Calculated properties

amorphous Si$_{28}$B$_6$P$_4$O$_{75}$ (BPSG, 3 B : 2 P : 14 Si), reaction P=O + H2 → P(H)-OH of one molecule with one P=O bond, at one 1.46 Å bond picked for a low transition state, with the attacked P bonded to O at 1.46, O at 1.56, O at 1.57 and O at 1.58 Å, and the double bond's O to 1 P, at the transition state by r2SCAN+rVV10 (remark: the glass is a bond-switching model; other bonds change too; the highest of 2 saddles) → Bader effective charge of the P being attacked 3.77 e, QTAIM charge of the double-bond oxygen atom -1.41 e, QTAIM charge of the molecule's attacking H atom -0.57 e, Bader charge on the transferred H atom 0.52 e
Si$_{32}$P$_4$O$_{74}$ supercell representing PSG with Si/P = 8, reaction P-O + CH3OH → P-OCH3 + H-O of one molecule with one P-O bond, in the product for a single 1.59 Å bond picked because its product lies low, with 4 O on the attacked P and 2 P on the leaving O at 132° to the bond by r2SCAN+rVV10 (remark: the glass is a bond-switching model) → Bader effective charge of the P being attacked 3.79 e, Bader effective charge of the departing O atom -1.46 e, net Bader charge on the reacting molecule's O -1.36 e, Bader charge on the transferred H atom 0.71 e